Simulation summary

compound; symmetry; case; method; remark; computed electronic band gap [eV]
rhombohedral AgCu3Al3; No. 160; -; mBEEF; -; 0.00
tetragonal CsKPdH4; No. 119; (100) face, 15.2 Å thick film; DFT-PBEsol; -; 2.46
cubic ScPtSn; No. 216; -; hybrid DFT (HSE06); -; 0.00
monoclinic MgSb2F8; No. 12; freestanding sheet, thickness of 2 layers; N12-SX; -; 6.40
tetragonal TaV3Cr2Co2; No. 107; -; DFT (r2SCAN); doubtful; 0.00
monoclinic ordered Sn0.5Ge0.25Si0.25; No. 11; (010) face, 8.6 Å layer with hydrogen surface passivation; WC; -; 1.02
orthorhombic Cs2CaI3Cl; No. 71; -; M06-2X; -; 6.79
monoclinic Cd2AgInS4; No. 8; -; hybrid DFT (HSE06); -; 1.28
hexagonal ordered Hf0.5Ti0.5N; No. 194; (11-20) face, 6.1 Å thick film; DFT (r2SCAN); -; 0.00
orthorhombic GeSi2; No. 53; (001) face, 8.3 Å layer with hydrogen surface passivation; sX-LDA; -; 1.53
orthorhombic Sc3Se2S; No. 71; (100) face, 9.4 Å thick film; hybrid DFT (HSE06); -; 0.00
Ti3PdAl2; -; (100) slab, film thickness ca. 10 Å, Miller indices {110} referred to the underlying tetragonal lattice; hybrid DFT (HSE06); -; 0.00
cubic FeCo3N4; No. 215; -; DFT (r2SCAN); -; 0.00
BaGaAlTe4; -; (100) film, about 8 Å thick (on the ordered crystal's own axes), with S for the outermost Te; DFT (LDA); -; 2.13
trigonal W2Al; No. 164; (11-20) face, 8.9 Å thick film; r²SCAN+SOC; -; 0.00
orthorhombic NbMoSi; No. 62; (001) face, 8.0 Å thick film; hybrid DFT (HSE06); -; 0.00
PdAuSnSb; -; (11-20) slab, ≈8-Å-thick layer; hybrid DFT (HSE06); -; 0.00
tetragonal AgCu3; No. 123; (110) face, 5.7 Å thick film; HSE12; -; 0.00
YScCu2Ga2; P-3m1; (11-20) surface, 6.4 Å film; HSE12; -; 0.00
RbCaSb; P4/nmm; (100) surface, 8.0 Å film; DFT-PBEsol; -; 0.82
monoclinic Ba3Ag4Sn2; No. 12; -; hybrid DFT (HSE06); -; 0.00
rhombohedral Hf2GaC; No. 166; (11-20) face, 8.1 Å thick film; r²SCAN+SOC; -; 0.00
tetragonal Ti2Ag; No. 139; -; hybrid DFT (HSE06); -; 0.00
RuB; I41md; (110) surface, 7.0 Å film; WC; -; 0.00
trigonal MgPd3Cu2; No. 164; (10-10) face, 11.1 Å thick film; DFT (r2SCAN); -; 0.00
rhombohedral Y4SeS2; No. 166; (11-20) face, 9.6 Å thick film; DFT (r2SCAN); -; 0.00
Zr6PdSe2; -; (10-10) slab, thickness t ≈ 13 Å (ordered-cell indices), Ti substitution at the outermost Zr sites; hybrid DFT (HSE06); -; 0.00
tetragonal ordered Hg0.2Zn0.8S0.2Te0.8; No. 82; -; DFT (r2SCAN); -; 1.33
tetragonal BaMg2Si2; No. 139; -; vdW-DF-cx; -; 0.00
rhombohedral PdRhSe3; No. 148; (10-10) face, 7.3 Å thick film; DFT-PBEsol; -; 0.00
HfNb2Se6; C2/m; sheet, 2 layers; rev-vdW-DF2; -; 0.00
NiAl12; Im-3; (001) surface, 3.7 Å film; hybrid DFT (HSE06); -; 0.00